Crystal & Space group & lab value & Functional & Remark & Formation energy [eV/atom] \\
\hline
Li3Pb & Fm-3m & - & GGA-PBEsol & - & -0.35 \\
MoRuSi & P-62m, No. 189 & - & DFT-LDA & doubtful: it includes the strain energy of another functional's geometry & -0.36 \\
IrHf2TaO8 & Cmm2, No. 35 & - & GGA-PBEsol & doubtful: it includes the strain energy of another functional's geometry & -2.65 \\
Al4Te2SeS & P3m1, No. 156 & - & SevenNet-0+D3(BJ) (machine-learned potential) & - & -0.48 \\
CdZnSeTe & R3m, No. 160 & - & PET-OMAD-S (machine-learned potential) & - & -0.31 \\
Sn2PbSi & P-4m2 & - & PET-MAD-S 1.6 (machine-learned potential) & - & 0.19 \\
Cd2Mg2S3Se & Cm, No. 8 & - & SevenNet-l3i5 (machine-learned potential) & - & -0.99 \\
B2 titanium monoaluminide & Pm-3m, No. 221 & TiAl (L10 (γ), P4/mmm): formation enthalpy -75.3 kJ/mol (298 K) & WC & doubtful: it includes the strain energy of another functional's geometry & -0.27 \\
La2BiAlO6 & P4/mmm & - & r²SCAN & - & -2.60 \\
Ni6GaBi & Pmm2 & - & GGA-PBE & - & -0.05 \\
Co2PtNiSi4 & Pm, No. 6 & - & SCAN & doubtful: it includes the strain energy of another functional's geometry & -0.60 \\
HfTaSi2 & Pmmm, No. 47 & - & GGA-PBEsol & - & -0.40 \\
Sc4Te2Se & R-3m, No. 166 & - & GGA-PBEsol & - & -1.08 \\
LaBiGa2O6 & R3, No. 146 & - & BLYP & - & -2.04 \\
ordered HgSe0.4Te0.6 & I-4m2, No. 119 & - & PET-OMAD-S (machine-learned potential) & - & -0.15 \\
ScYGa2N4 & R3m, No. 160 & - & MACE-MPA-0 (machine-learned potential) & - & -0.84 \\